Computed values

When Mg$_{6}$CuSi (Amm2) is calculated with r2SCAN meta-GGA, the D(E$_{F}$) is 0.35 per eV per atom.

When Ti3Nb2Mo (P21/m) is calculated with r2SCAN meta-GGA, the D(E$_{F}$) is 1.07 per eV per atom.

When YNiSn (P-62m) is calculated with r2SCAN meta-GGA, the D(E$_{F}$) is 0.36 per eV per atom.

We ran r2SCAN meta-GGA on LiPd$_{5}$Tl$_{2}$ (I4/mmm) and found that its D(E$_{F}$) is 0.41 per eV per atom.

When SrPdPtP (Imm2) is calculated with r2SCAN meta-GGA, the D(E$_{F}$) is 0.33 per eV per atom.

When Y$_{3}$Pd$_{2}$Ag (Cmmm) is calculated with r2SCAN meta-GGA, the D(E$_{F}$) is 0.67 per eV per atom.

When Y$_{2}$MoC$_{2}$ (P4$_{2}$/mnm) is calculated with r2SCAN meta-GGA, the D(E$_{F}$) is 0.39 per eV per atom.

When Sc$_{2}$CuIn (P4/mmm) is calculated with r2SCAN meta-GGA, the D(E$_{F}$) is 0.63 per eV per atom.

When BaTiRhP2 (No. 119) is calculated with r2SCAN meta-GGA, the D(E$_{F}$) is 0.40 per eV per atom.

We ran r2SCAN+rVV10 on Ba$_{2}$FeAs$_{2}$ (Ibam) and found that its D(E$_{F}$) is 0.077 per eV per atom.

We ran r2SCAN meta-GGA on HfNiGa$_{2}$ (I4mm) and found that its D(E$_{F}$) is 0.34 per eV per atom.

When TmNi2B2C (thulium nickel borocarbide) (I4/mmm) is calculated with r2SCAN meta-GGA, the D(E$_{F}$) is 0.55 per eV per atom.

We ran r2SCAN meta-GGA on Zr$_{2}$BeP (P2$_{1}$/m) and found that its D(E$_{F}$) is 0.47 per eV per atom.

We ran r2SCAN meta-GGA on Hf3Ni2Si3 (Cmcm) and found that its D(E$_{F}$) is 0.40 per eV per atom.

We ran r2SCAN meta-GGA on Y$_{2}$MgIr$_{3}$Si$_{4}$ (P-4m2) and found that its D(E$_{F}$) is 0.41 per eV per atom.

When BaSrAg$_{2}$ (Amm2) is calculated with r2SCAN meta-GGA, the D(E$_{F}$) is 0.68 per eV per atom.

We ran r2SCAN meta-GGA on SrMg$_{2}$Zn$_{3}$ (Cmcm) and found that its D(E$_{F}$) is 0.41 per eV per atom.

We ran r2SCAN meta-GGA on Ru$_{6}$Ga$_{5}$Ge (Cmmm) and found that its D(E$_{F}$) is 0.79 per eV per atom.

When Fe$_{5}$Co$_{3}$ (R-3m) is calculated with r2SCAN meta-GGA, the D(E$_{F}$) is 0.24 per eV per atom.

When Pd$_{3}$Te$_{2}$Se$_{6}$ (R-3) is calculated with r2SCAN meta-GGA, the D(E$_{F}$) is 0.58 per eV per atom.

We ran r2SCAN meta-GGA on BaAl$_{4}$ (I4/mmm) and found that its D(E$_{F}$) is 0.23 per eV per atom.

We ran r2SCAN meta-GGA on BaMgGaSn2 (I-4m2) and found that its D(E$_{F}$) is 0.50 per eV per atom.

We ran r2SCAN meta-GGA on Ba$_{2}$Mg$_{2}$GeSi (P4mm) and found that its D(E$_{F}$) is 0.081 per eV per atom.

We ran r2SCAN meta-GGA on Sc$_{3}$TiPt$_{4}$ (I4/mmm) and found that its D(E$_{F}$) is 0.76 per eV per atom.

When CsTlSb (P-1) is calculated with r2SCAN+rVV10, the D(E$_{F}$) is 0.023 per eV per atom.

When Au4Sb2Te3 (C2/m) is calculated with r2SCAN+rVV10, the D(E$_{F}$) is 0.45 per eV per atom.

When Na$_{2}$U$_{2}$HfS$_{6}$ (C2/m) is calculated with r2SCAN meta-GGA, the D(E$_{F}$) is 0.071 per eV per atom.

When FeNiAl$_{5}$ (Amm2) is calculated with r2SCAN meta-GGA, the D(E$_{F}$) is 0.19 per eV per atom.

We ran r2SCAN meta-GGA on Ni$_{6}$Zn$_{5}$Si (Immm) and found that its D(E$_{F}$) is 0.37 per eV per atom.

We ran r2SCAN+rVV10 on PtIrTe$_{4}$ (P2/m) and found that its D(E$_{F}$) is 0.24 per eV per atom.

When La$_{4}$Ni$_{2}$Au (Cc) is calculated with r2SCAN meta-GGA, the D(E$_{F}$) is 0.86 per eV per atom.

We ran r2SCAN meta-GGA on LaPtIn$_{5}$ (P4/mmm) and found that its D(E$_{F}$) is 0.40 per eV per atom.